TiN(111), with a full layer of O in the places of the next N, and H on one O in three, reaction O-H* + HfCp2Me2 → O-Hf(C5H5)2Me* + CH4 (HfCp2Me2 = bis(cyclopentadienyl)dimethylhafnium), 0.93 nm² cell; RPBE//r2SCAN+rVV10 (remark: not checked against measurements); net reaction energy with reactants and products at infinite separation: -0.31 eV
H loss from cyclo[CH(O)CHCHCHCHCH]* to the surface, giving cyclo[CCH(O)CHCHCHCH]* + H*, on Mo(111); harmonic transition-state theory on optB88-vdW//rev-vdW-DF2 (remark: the same calculation in rev-vdW-DF2 missed its lab check on barriers); log10 of the forward rate constant in s⁻¹ at 200 °C: 6.6; log10 of the forward rate constant in s⁻¹ at 300 °C: 7.8; log10 of the forward rate constant in s⁻¹ at 400 °C: 8.6; 300 °C reverse rate constant per site at unit coverages, log10(k/s⁻¹): 4.9
gallium monophosphide (GaP), antimony at the gallium position (SbGa); HSE06; d_min(Sb–P), q = -1: 2.55 Å; displacement of Sb from the lattice site in charge state -1: 0.81 Å
reaction SiCH3(a) → CH3(a) + Si(a) on Mo3Si(110) (Si termination); RPBE//rev-vdW-DF2 (remark: not checked against measurements); reaction energy E_rxn, non-interacting separate adsorbates: 0.26 eV
gaseous SnPhCl3, name: trichloro(phenyl)tin; ωB97M-V without VV10//ωB97X-D3(BJ); dipole moment: 4.17 D
the reaction Al(C2H5)Cl* → Al(C2H5)* + Cl* on Al-terminated Al3Ti(110); rev-vdW-DF2; Al-Cl separation at the saddle point for the dissociating bond: 3.29 Å; magnitude of the TS imaginary frequency with the slab atoms held fixed: 54 cm^-1; net QTAIM charge on the adsorbate in the transition state: -0.82 e; change in forward activation energy on including zero-point energy: -0.01 eV
OCH3-terminated α-cristobalite SiO2(101) (4.9 OCH3/nm²), reaction OMe* + SiMe3(NMe2) → NMe2* + SiMe3(OMe) (SiMe3(NMe2) = (dimethylamino)trimethylsilane), cell footprint 1.63 nm², gas pressure set to 10 Pa; transition-state theory on optB88-vdW//r2SCAN+rVV10 (remark: r2SCAN+rVV10 missed its lab check on sticking probabilities; a lower, reacted state exists); Arrhenius activation energy of the reaction from the adsorbed state at 250 °C: 1.87 eV; log10 k_fwd (k_fwd in s⁻¹, adsorbed reactant) at 250 °C: -9.2; log10 kr (reverse reaction, kr in s⁻¹) at 250 °C: -8.9; log10 of the reactive uptake coefficient at 250 °C: -21.7
WSSe/MoSe2 bilayer (AbA CaC stacking, top layer ordered Se-W-S from the interface outward), sites labeled bottom to top, uppercase for anions and lowercase for cations, strained to the same lattice parameter; r2SCAN+rVV10 (remark: not checked against measurements); energy relative to AbA BcB stacking: -1.22 meV per unit cell; d_int (distance between the layers' facing atomic planes): 3.299 Å; ΔV (top vacuum − bottom vacuum): -630.7 mV; wavenumber of the rigid-layer shear mode: 15.4 cm^-1; interlayer breathing mode of rigid layers: 27.1 cm^-1; transferred electron density Δn (bottom layer → top layer): -2.23 ×10¹² cm⁻²
MgAl2O4 glass, reaction Mg-O + H2O → Mg-OH + H-O of one molecule with one Mg-O bond, at one 2.27 Å bond chosen for a low-lying TS, where the attacked Mg has 5 O neighbors and the leaving O has 2 Al and 2 Mg, at 86°, 89° and 127° to the bond; PBE0-D3(BJ) on r2SCAN+rVV10 geometries (remark: barely checked against measurements; a learned potential made the glass; other bonds change too; probably about 0.2 eV too low, to judge by coupled cluster on molecules; the search is unsure in glasses with a metal; next to no barrier is left with zero-point energy); reaction barrier measured from the molecule's most stable state beside the bond: 0.04 eV
clean W(110) surface, C atom (in C5H5; bonded to H and 2 C, and to W of the surface; C-C 1.47 to 1.49 Å, C-surface W 2.14 Å; one of 2 alike) of the adsorbed product of the step RuCp2 → Ru(C5H5)* + C5H5*, coverage 0.88 × 10¹⁴ cm⁻²; r2SCAN on r2SCAN+rVV10 geometries (remark: the product may have lower forms); Q_Bader of C (ground state): -0.27 e; C Bader charge (core-hole state, incl. hole charge): -1.21 e; gain in QTAIM electron population of the adsorbate due to the core hole (exaggerates the charge transfer): 0.88; peak-to-peak variation of the initial-state carbon 1s shift among like atoms: 0.09 eV
Pt_Al defect 2.2 Å beneath the Al/Ir-terminated (110) surface of IrAl; rev-vdW-DF2 (remark: this method missed its lab check on pure metals); substitutional formation energy E_form (Pt supplied by solid platinum, Al removed to solid aluminum): 3.10 eV; E_seg (vs. equivalent site 4.4 Å deep, negative when this site is preferred): -0.34 eV
interstitial Co in amorphous Al2O3, +1 charge state, Fermi level at the middle of the gap, averaged over supercells using the most stable site in each; r2SCAN+rVV10 on r2SCAN geometries (remark: not checked against measurements; a learned potential made the glass); formation energy with μ_Co = E(bulk Co): 1.45 eV; insertion energy relative to an isolated Co atom: -3.45 eV
amorphous oxide with a metal composition of In:Ga:Zn = 1:3:2, Zn atom (neighbours O at 1.94, 2.02, 2.05 and 2.13 Å; nearest metal Ga at 2.95 Å; 1.86 Å from the defect) at an O vacancy (charge +1; the missing O was bonded to 2 Ga and 1 Zn; nearest metals Ga at 1.6 Å, Zn at 1.9 Å, Ga at 2.5 Å, Ga at 3.0 Å and In at 3.5 Å); LAK on r2SCAN geometries (remark: a learned potential made the glass; it may ionize in a larger cell; this form is never the stable one in HSE06); s-projected atomic spin population (PAW sphere): 0.009 electrons; p component of the local spin magnetization in the PAW sphere: 0.007 electrons; d-projected spin population within the atomic PAW sphere: 0.007 electrons
orthorhombic platinum monosilicide (Pnma, orthorhombic); r2SCAN + SOC (remark: not checked against measurements; the lattice has imaginary phonons at 295 K in one or more functionals); ballistic conductance per unit area across the (111) plane: 0.438 ×10¹⁵ S/m²; orientation-averaged ballistic conductance per unit area: 0.433 ×10¹⁵ S/m²
otherwise H-covered 4H-SiC(0001) with bilayer steps, reaction NH2* → NH* + H* (decomposition of an adsorbed fragment; the group's H moves to a surface C atom that is two bonds from its site) at two neighbouring atoms of a step's edge (C-NH2 and bare C), 2.62 nm² cell; transition-state theory on HSE06-D3(BJ)//r2SCAN+rVV10 (remark: r2SCAN+rVV10 missed its lab check on barriers; the reference surface relaxed to a lower form); base-10 logarithm of the barrier-crossing rate constant in s⁻¹ at 1100 °C: 8.6; base-10 logarithm of the barrier-crossing rate constant in s⁻¹ at 1350 °C: 9.3; base-10 logarithm of the barrier-crossing rate constant in s⁻¹ at 1600 °C: 9.8
I⁻ + GeI2⁺ ion-pair channel of gas-phase GeI3 under electron impact; B2GP-PLYP-D3(BJ)//ωB97X-D3(BJ) (remark: not checked against measurements); thermodynamic energy threshold E_thr at 0 K: 7.07 eV